{"compound": "Mo3Sb5Te2", "space_group": "No. 139", "system": "temperature: 600, bands: hse06, carriers: holes, doping: 19", "method": "strained cells' stresses (r2SCAN+rVV10)", "longitudinal modulus, as AMSET was given it [GPa]": 236}
{"compound": "ZnSb2", "space_group": "No. 14", "system": "temperature: 600, bands: hse06, carriers: electrons, doping: 19", "method": "strained cells' stresses (r2SCAN+rVV10)", "longitudinal modulus, as AMSET was given it [GPa]": 79}
{"compound": "KNaSn2Sb2", "space_group": "No. 156", "system": "temperature: 300, bands: hse06, carriers: electrons, doping: 19", "method": "strained cells' stresses (r2SCAN+rVV10)", "longitudinal modulus, as AMSET was given it [GPa]": 48}
{"compound": "KAg3Sn4Ge3Si3As12", "space_group": "No. 146", "system": "temperature: 300, bands: hse06, carriers: holes, doping: 19", "method": "strained cells' stresses (r2SCAN+rVV10)", "longitudinal modulus, as AMSET was given it [GPa]": 76}
{"compound": "TiAuGa", "space_group": "No. 216", "system": "temperature: 300, bands: hse06, carriers: holes, doping: 19", "method": "strained cells' stresses (r2SCAN)", "longitudinal modulus, as AMSET was given it [GPa]": 201}
{"compound": "B3 beryllium telluride", "system": "temperature: 900, bands: hse06, carriers: electrons, doping: 19", "method": "strained cells' stresses (r2SCAN+rVV10)", "longitudinal modulus, as AMSET was given it [GPa]": 118}
{"compound": "Sn2TeSe", "space_group": "No. 4", "system": "temperature: 600, bands: hse06, carriers: electrons, doping: 19", "method": "strained cells' stresses (r2SCAN+rVV10)", "longitudinal modulus, as AMSET was given it [GPa]": 50}
{"compound": "diindium triselenide", "space_group": "No. 5", "system": "temperature: 600, bands: hse06, carriers: electrons, doping: 19", "method": "strained cells' stresses (r2SCAN+rVV10)", "longitudinal modulus, as AMSET was given it [GPa]": 54}